DFT results

## MoCs2O2F4 (Cmc21)
r²SCAN+SOC results
VB spin splitting: 0.00 meV
conduction-band spin splitting Δc: 5 meV

## Al2Ca5Ge2N8 (Pbcn)
r²SCAN+SOC results
VB spin splitting: 0.00 meV
VB spin-splitting coefficient α: 0.00 eV Å
conduction-band spin splitting Δc: 0.00 meV
linear spin-splitting coefficient of the conduction band: 0.00 eV Å

## SnScCuS3 (P21/m)
r²SCAN+SOC results
VB spin splitting: 0.00 meV
VB spin-splitting coefficient α: 0.00 eV Å
conduction-band spin splitting Δc: 0.00 meV
linear spin-splitting coefficient of the conduction band: 0.00 eV Å

## Bi2AcCs3O6 (P-3m1)
r²SCAN+SOC results
VB spin splitting: 0.00 meV
VB spin-splitting coefficient α: 0.00 eV Å
conduction-band spin splitting Δc: 0.00 meV
linear spin-splitting coefficient of the conduction band: 0.00 eV Å

## ordered CsBr0.25Cl0.75 (Pm-3m)
r²SCAN+SOC results
VB spin splitting: 0.00 meV
VB spin-splitting coefficient α: 0.00 eV Å
conduction-band spin splitting Δc: 0.00 meV
linear spin-splitting coefficient of the conduction band: 0.00 eV Å

## C20H13Cl2N3 (P-1)
r²SCAN+SOC results
VB spin splitting: 0.00 meV
VB spin-splitting coefficient α: 0.00 eV Å
conduction-band spin splitting Δc: 0.00 meV
linear spin-splitting coefficient of the conduction band: 0.00 eV Å

## InSeI (P3m1)
r²SCAN+SOC results
VB spin splitting: 44 meV
conduction-band spin splitting Δc: 8 meV

## Mg2CaK3H9 (P-3m1)
r²SCAN+SOC results
VB spin splitting: 0.00 meV
VB spin-splitting coefficient α: 0.00 eV Å
conduction-band spin splitting Δc: 0.00 meV
linear spin-splitting coefficient of the conduction band: 0.00 eV Å

## InGeSe (R-3m)
r²SCAN+SOC results
VB spin splitting: 0.00 meV
VB spin-splitting coefficient α: 0.00 eV Å
conduction-band spin splitting Δc: 0.00 meV
linear spin-splitting coefficient of the conduction band: 0.00 eV Å

## Sr2Cl2Se2O8 (C2/m)
r²SCAN+SOC results
VB spin splitting: 0.00 meV
VB spin-splitting coefficient α: 0.00 eV Å
conduction-band spin splitting Δc: 0.00 meV
linear spin-splitting coefficient of the conduction band: 0.00 eV Å

## IrMgNaH4 (P21/m)
r²SCAN+SOC results
VB spin splitting: 0.00 meV
VB spin-splitting coefficient α: 0.00 eV Å
conduction-band spin splitting Δc: 0.00 meV
linear spin-splitting coefficient of the conduction band: 0.00 eV Å

## Ca3In2N4 (C2/c)
r²SCAN+SOC results
VB spin splitting: 0.00 meV
VB spin-splitting coefficient α: 0.00 eV Å
conduction-band spin splitting Δc: 0.00 meV
linear spin-splitting coefficient of the conduction band: 0.00 eV Å

## SrAl2O7B2 (R-3c)
r²SCAN+SOC results
VB spin splitting: 0.00 meV
VB spin-splitting coefficient α: 0.00 eV Å
conduction-band spin splitting Δc: 0.00 meV
linear spin-splitting coefficient of the conduction band: 0.00 eV Å

## C4H20I8N2O4Sb2 (P21/c)
r²SCAN+SOC results
VB spin splitting: 0.00 meV
VB spin-splitting coefficient α: 0.00 eV Å
conduction-band spin splitting Δc: 0.00 meV
linear spin-splitting coefficient of the conduction band: 0.00 eV Å

## Sr11P10 (Immm)
r²SCAN+SOC results
VB spin splitting: 0.00 meV
VB spin-splitting coefficient α: 0.00 eV Å
conduction-band spin splitting Δc: 0.00 meV
linear spin-splitting coefficient of the conduction band: 0.00 eV Å

## BeKAs (Pnma)
r²SCAN+SOC results
VB spin splitting: 0.00 meV
VB spin-splitting coefficient α: 0.00 eV Å
conduction-band spin splitting Δc: 0.00 meV
linear spin-splitting coefficient of the conduction band: 0.00 eV Å

## Zn2PbCaF8 (I-4)
r²SCAN+SOC results
VB spin splitting: 0.00 meV
conduction-band spin splitting Δc: 110 meV

## SnPtSe (P213)
r²SCAN+SOC results
VB spin splitting: 130 meV
conduction-band spin splitting Δc: 14 meV

## C10H16O5 (P1)
r²SCAN+SOC results
VB spin splitting: 1 meV
conduction-band spin splitting Δc: 0.00 meV

## TiTlKO3 (C2/c)
r²SCAN+SOC results
VB spin splitting: 0.00 meV
VB spin-splitting coefficient α: 0.00 eV Å
conduction-band spin splitting Δc: 0.00 meV
linear spin-splitting coefficient of the conduction band: 0.00 eV Å

## Ba3SbAs (P21/c)
r²SCAN+SOC results
VB spin splitting: 0.00 meV
VB spin-splitting coefficient α: 0.00 eV Å
conduction-band spin splitting Δc: 0.00 meV
linear spin-splitting coefficient of the conduction band: 0.00 eV Å

## BiCaNaCl6 (P-31c)
r²SCAN+SOC results
VB spin splitting: 0.00 meV
VB spin-splitting coefficient α: 0.00 eV Å
conduction-band spin splitting Δc: 0.00 meV
linear spin-splitting coefficient of the conduction band: 0.00 eV Å

## Cs3CdH5 (I4/mcm)
r²SCAN+SOC results
VB spin splitting: 0.00 meV
VB spin-splitting coefficient α: 0.00 eV Å
conduction-band spin splitting Δc: 0.00 meV
linear spin-splitting coefficient of the conduction band: 0.00 eV Å

## Bi2Ni4Zr2HfSb2 (I-42m)
r²SCAN+SOC results
VB spin splitting: 7 meV
VB spin-splitting coefficient α: 0.11 eV Å
conduction-band spin splitting Δc: 0.00 meV